Calculated properties

formula; symmetry; system; method; result
ZrSn3S6Te2; Cm; -; PBE; formation energy from the elements -0.53 eV per atom
WIrO6; P4/mmm, No. 123; +1% (100) biaxial strain; r2SCAN; DOS near EF (about ±0.2 eV) 0.405 states/eV per atom
Cu2GaScO4; P-3m1, No. 164; -; WC; calculated lowest direct bandgap 1.496 eV
VMoSeTe3; -; isolated sheet, biaxial strain ε∥ = +2.4%; PBEsol; magnetic moment per atom 0.11 Bohr magnetons per atom
Na2BiSbO6; R3, No. 146; +1% biaxial (0001) strain at constant perpendicular cell length; PET-OMat-S (machine-learned potential); "strain energy per atom 2.122 meV/atom; mean biaxial stress (tension positive) 2.317 GPa"
NbTiS4; P-3m1, No. 164; at the lattice parameters of NbSnS4; PBE+D3(BJ); DOS near EF (about ±0.2 eV) 0.481 states/eV per atom
MgZnSe2; P6_3mc, No. 186; -; MACE-MPA-0+D3(BJ) (machine-learned potential); C44 16.37 GPa
Hf2ZrTiN4; R3m, No. 160; +0.5% strain applied along the [11-20] axis; SevenNet-0 (machine-learned potential); mean atomic volume 11.3 Å³/atom
ZrTi2VSi4; Pmm2, No. 25; P = 16 GPa; r2SCAN; DOS near EF (about ±0.2 eV) 0.554 states/eV per atom
Ca2TiGeN4; I-4, No. 82; -3% biaxial (001) strain at constant perpendicular cell length; PBEsol; average electron effective mass 1.07 m_0
Al2CS; R3m, No. 160; -; MACE-MPA-0 (machine-learned potential); formation energy from the elements -0.55 eV per atom
Al2AsP; P3m1, No. 156; -; LDA; mean atomic volume 21.1 Å³/atom